DFT results

| compound | system | theory | remark | result |
|---|---|---|---|---|
| Al-site W at the commensurate Al3Sc(111)/TaN(0001) heterointerface, with TaN in the WC structure type and Ta-terminated | solute substitution for Al at a distance of 3.6 Å from the interface plane, one solute per 0.87 nm², 1:4 surface-cell coincidence, 0° rotation, strain on TaN -1.6% and -1.6% | r²SCAN | not checked against measurements; an idealized interface, with no sites tried inside the TaN | segregation energy from a substitutional site in bulk Al3Sc (negative if bound) 0.52 eV |
| Co substitution for Sc at the coincidence-lattice interface between Al3Sc(111) and O-terminated α-quartz SiO2(0001) | 1 solute per 0.87 nm², 3:4 surface unit cell match, twist angle 30°, SiO2 strain 1.7% and 1.7% | RPBE | not checked against measurements; an idealized interface, with no sites tried inside the SiO2; the partner has distorted; a lower structure may exist; the solute relaxes over 1 Å off that site | segregation energy from a substitutional site in bulk Al3Sc (negative if bound) (most stable site) -1.06 eV |
| Co substituting for Sc at the Σ11 (113)[1-10] symmetric tilt grain boundary in L12 Al3Sc | one solute atom per 1.11 nm² | GGA-PBEsol | not checked against measurements | segregation energy from a substitutional site in bulk Al3Sc (negative if bound) (most stable site) -0.96 eV |